[transition-state theory on RPBE//r²SCAN+rVV10] Si(111):H, reaction GeH3SiH3(g) + H* → GeH3* + SiH4(g) (exchange with a surface group; the molecule's Ge atom gives one of its own H atoms to the leaving group, and takes the surface's) at a surface Si atom, simulation cell of area 1.15 nm² (remark: not checked against measurements): log10 of the rate of crossing the barrier in s⁻¹ (from the gas at 1 Torr, per free site, 400 °C) = -9.7, log10 of the rate of crossing the barrier in s⁻¹ (from the gas at 1 Torr, per free site, 600 °C) = -6.7, log10 of the rate of crossing the barrier in s⁻¹ (from the gas at 1 Torr, per free site, 800 °C) = -4.8, log10 of the rate of crossing the barrier in s⁻¹ (from the gas at 1 Torr, per free site, 1000 °C) = -3.5
[transition-state theory on r²SCAN+rVV10] uncovered GaAs(110) surface, reaction H2O → OH* + H* (dissociative adsorption), surface supercell of 1.35 nm² (remark: this method missed its lab check on barriers): log10 of the rate of crossing the barrier in s⁻¹ (from the gas at 1 Torr, per free site, 200 °C) = -2.6, log10 of the rate of crossing the barrier in s⁻¹ (from the gas at 1 Torr, per free site, 300 °C) = -1.7, log10 of the rate of crossing the barrier in s⁻¹ (from the gas at 1 Torr, per free site, 400 °C) = -1.1, log10 of the rate constant of crossing the barrier in s⁻¹ (from the adsorbed state, 100 °C) = -5.4, log10 of the rate constant of crossing the barrier in s⁻¹ (from the adsorbed state, 200 °C) = -1.5, log10 of the rate constant of crossing the barrier in s⁻¹ (from the adsorbed state, 300 °C) = 1.0
[transition-state theory on rev-vdW-DF2//r²SCAN+rVV10] low-cristobalite SiO2(101) carrying 4.9 single (Q³) SiOH groups per 100 Å², reaction O-SiH2(NEt2)* + H2O → O-SiH(NEt2)(OH)* + H2 (co-reactant's ligand exchange; following O-H* + SiH2(NEt2)2 → O-SiH2(NEt2)* + HNEt2; the grafted Si is bonded to one O of the surface), simulation cell of area 1.63 nm² (remark: r2SCAN+rVV10 missed its lab check on barriers; a higher saddle may lie on the way): log10 of the rate of crossing the barrier in s⁻¹ (from the gas at 1 Torr, per free site, 100 °C) = -8.9, log10 of the rate of crossing the barrier in s⁻¹ (from the gas at 1 Torr, per free site, 200 °C) = -6.9, log10 of the rate of crossing the barrier in s⁻¹ (from the gas at 1 Torr, per free site, 300 °C) = -5.6, log10 of the rate of crossing the barrier in s⁻¹ (from the gas at 1 Torr, per free site, 400 °C) = -4.6, log10 of the rate constant of crossing the barrier in s⁻¹ (from the adsorbed state, 100 °C) = -6.3, log10 of the rate constant of crossing the barrier in s⁻¹ (from the adsorbed state, 200 °C) = -2.6
[transition-state theory on r²SCAN+rVV10] Ge(100)-(2×1):I with one I per dimer atom, etch step (*Ge)2(*GeI)GeI + HCl(g) → (*Ge)2GeICl + *GeHI (HCl breaking the Ge-Ge dimer bond), in-plane cell area of 1.28 nm² (remark: this method missed its lab check on barriers): log10 of the rate of crossing the barrier in s⁻¹ (from the gas at 1 Torr, per free site, 25 °C) = -31.0, log10 of the rate of crossing the barrier in s⁻¹ (from the gas at 1 Torr, per free site, 250 °C) = -16.5, log10 of the rate of crossing the barrier in s⁻¹ (from the gas at 1 Torr, per free site, 600 °C) = -8.7, log10 of the rate constant of crossing the barrier in s⁻¹ (from the adsorbed state, 25 °C) = -25.7, log10 of the rate constant of crossing the barrier in s⁻¹ (from the adsorbed state, 250 °C) = -10.1
[transition-state theory on rev-vdW-DF2//r²SCAN+rVV10] β-Si3N4(10-10) with 4.5 NH2 and 4.5 NH per nm², etch step (*N)2SiF2 + HCl(g) → (*N)SiClF2 + *NH (HCl breaking the Si-N back bond; once the site has reacted with 1 HF), 1.32 nm² cell (remark: r2SCAN+rVV10 missed its lab check on barriers; a higher saddle may lie on the way; the saddle covers only a later part of the step): log10 of the rate of crossing the barrier in s⁻¹ (from the gas at 1 Torr, per free site, 250 °C) = -8.9, log10 of the rate of crossing the barrier in s⁻¹ (from the gas at 1 Torr, per free site, 600 °C) = -4.5
[transition-state theory on r²SCAN+rVV10] InP(111)A-2×2, otherwise clean, reaction AsH3(g) + Cl* → AsH2* + HCl(g) (exchange with a surface group; the molecule's H atom bonds to the surface group's Cl atom, and the rest of the molecule stays on the surface) at a surface In atom, neighbouring P atom carrying H, lateral cell area 1.80 nm² (remark: not checked against measurements; the barrier may be largely the molecule's release from another site; the products lie above the transition state; the saddle may be that of another motion): log10 of the rate of crossing the barrier in s⁻¹ (from the gas at 1 Torr, per free site, 400 °C) = -1.5, log10 of the rate of crossing the barrier in s⁻¹ (from the gas at 1 Torr, per free site, 550 °C) = -0.6, log10 of the rate of crossing the barrier in s⁻¹ (from the gas at 1 Torr, per free site, 700 °C) = 0.1, log10 of the rate constant of crossing the barrier in s⁻¹ (from the adsorbed state, 400 °C) = 4.7, log10 of the rate constant of crossing the barrier in s⁻¹ (from the adsorbed state, 550 °C) = 6.2, log10 of the rate constant of crossing the barrier in s⁻¹ (from the adsorbed state, 700 °C) = 7.3
[transition-state theory on r²SCAN+rVV10] hydroxylated α-Al2O3(0001) surface bearing 15.3 bridging OH per nm², reaction O-SiHCl2* + H2O → O-SiHCl(OH)* + HCl (co-reactant's ligand exchange; following O-H* + SiHCl3 → O-SiHCl2* + HCl; the grafted Si is bonded to one O of the surface), simulation cell of area 1.37 nm² (remark: this method missed its lab check on barriers): log10 of the rate of crossing the barrier in s⁻¹ (from the gas at 1 Torr, per free site, 100 °C) = 2.9, log10 of the rate of crossing the barrier in s⁻¹ (from the gas at 1 Torr, per free site, 200 °C) = 2.6, log10 of the rate of crossing the barrier in s⁻¹ (from the gas at 1 Torr, per free site, 300 °C) = 2.5, log10 of the rate of crossing the barrier in s⁻¹ (from the gas at 1 Torr, per free site, 400 °C) = 2.4, log10 of the rate constant of crossing the barrier in s⁻¹ (from the adsorbed state, 100 °C) = 4.6, log10 of the rate constant of crossing the barrier in s⁻¹ (from the adsorbed state, 200 °C) = 6.1
[transition-state theory on r²SCAN+rVV10] hydroxylated (-111) surface of monoclinic HfO2, bearing 2.3 terminal and 2.3 bridging OH groups per square nanometre, reaction O-Ta(NMe2)4* + H2O → O-Ta(NMe2)3(OH)* + HNMe2 (co-reactant's ligand exchange; following O-H* + Ta(NMe2)5 → O-Ta(NMe2)4* + HNMe2; the grafted Ta is bonded to one O and one OH of the surface), surface supercell of 1.31 nm² (remark: this method missed its lab check on barriers; a barrierless path may exist; the barrier may be largely the molecule's release from another site): log10 of the rate of crossing the barrier in s⁻¹ (from the gas at 1 Torr, per free site, 200 °C) = 0.0, log10 of the rate of crossing the barrier in s⁻¹ (from the gas at 1 Torr, per free site, 300 °C) = 0.4, log10 of the rate of crossing the barrier in s⁻¹ (from the gas at 1 Torr, per free site, 400 °C) = 0.7, log10 of the rate constant of crossing the barrier in s⁻¹ (from the adsorbed state, 100 °C) = -2.9, log10 of the rate constant of crossing the barrier in s⁻¹ (from the adsorbed state, 200 °C) = 0.6, log10 of the rate constant of crossing the barrier in s⁻¹ (from the adsorbed state, 300 °C) = 2.9
[transition-state theory on RPBE//r²SCAN+rVV10] bare cubic zinc-blende ZnS(110), etch step *Zn + *SH + HCl(g) → *Zn-Cl + H2S(g) (HCl turning SH into H2S; once the site has reacted with 1 HCl), cell area 1.22 nm² (remark: not checked against measurements; a barrierless path may exist): log10 of the rate of crossing the barrier in s⁻¹ (from the gas at 1 Torr, per free site, 25 °C) = -9.8, log10 of the rate of crossing the barrier in s⁻¹ (from the gas at 1 Torr, per free site, 250 °C) = -4.7, log10 of the rate of crossing the barrier in s⁻¹ (from the gas at 1 Torr, per free site, 600 °C) = -2.0, log10 of the rate constant of crossing the barrier in s⁻¹ (from the adsorbed state, 25 °C) = -2.1
[transition-state theory on ωB97M-V//r²SCAN+rVV10] hydroxyl-covered β-Ga2O3(010) surface bearing 5.8 terminal and 5.8 bridging OH groups nm⁻², reaction O-H* + WF6 → O-WF5* + HF (first ligand exchange), surface supercell of 1.37 nm² (remark: r2SCAN+rVV10 missed its lab check on barriers; a higher saddle may lie on the way; a lower path may exist): log10 of the rate of crossing the barrier in s⁻¹ (from the gas at 1 Torr, per free site, 300 °C) = 4.2, log10 of the rate of crossing the barrier in s⁻¹ (from the gas at 1 Torr, per free site, 400 °C) = 3.6
[transition-state theory on RPBE//r²SCAN+rVV10] H/Si0.5Ge0.5(100)-(2×1) at a coverage of one H on each dimer atom, etch step (*Ge)(*Si)(*SiH)GeH + H2O(g) → (*Si)(*SiH)GeH(OH) + *GeH (H2O breaking the Ge-Ge back bond), initial d(Ge–H) = 1.54 Å, d(Ge–Si) = 2.40 and 2.46 Å, d(Ge–Ge) = 2.44 Å at the reacting Ge, cleaved bond 2.44 Å, cell area 1.22 nm² (remark: r2SCAN+rVV10 missed its lab check on barriers; one random arrangement of the alloy): log10 of the rate of crossing the barrier in s⁻¹ (from the gas at 1 Torr, per free site, 25 °C) = -28.4, log10 of the rate of crossing the barrier in s⁻¹ (from the gas at 1 Torr, per free site, 250 °C) = -15.2, log10 of the rate of crossing the barrier in s⁻¹ (from the gas at 1 Torr, per free site, 600 °C) = -8.1
[transition-state theory on r²SCAN+rVV10] 4H-SiC(000-1):H (1 H per top C), etch step H2O2(g) → H2O (near the surface, with no covalent bond to it) + O (on the site's neighbour Si and a further C), with the surface's Si-C parted (the first reaction of H2O2 near the C-Si back bond of (*Si)3CH), in-plane cell area of 0.98 nm² (remark: this method missed its lab check on barriers; a structure isn't fully relaxed; another bond may react more easily; on the hexagonally stacked one of this polytype's two terraces): log10 of the rate of crossing the barrier in s⁻¹ (from the gas at 1 Torr, per free site, 25 °C) = -22.4, log10 of the rate of crossing the barrier in s⁻¹ (from the gas at 1 Torr, per free site, 250 °C) = -11.7, log10 of the rate of crossing the barrier in s⁻¹ (from the gas at 1 Torr, per free site, 600 °C) = -5.8, log10 of the rate constant of crossing the barrier in s⁻¹ (from the adsorbed state, 25 °C) = -16.7, log10 of the rate constant of crossing the barrier in s⁻¹ (from the adsorbed state, 250 °C) = -4.7
[transition-state theory on r²SCAN+rVV10] H-terminated diamond(110), reaction CH3(g) + H* → CH4(g) (abstraction by a radical) at a surface C atom, surface supercell of 1.07 nm² (remark: this method missed its lab check on barriers): log10 of the rate of crossing the barrier in s⁻¹ (from the gas at 1 Torr, per free site, 700 °C) = 2.7, log10 of the rate of crossing the barrier in s⁻¹ (from the gas at 1 Torr, per free site, 900 °C) = 3.0, log10 of the rate of crossing the barrier in s⁻¹ (from the gas at 1 Torr, per free site, 1100 °C) = 3.2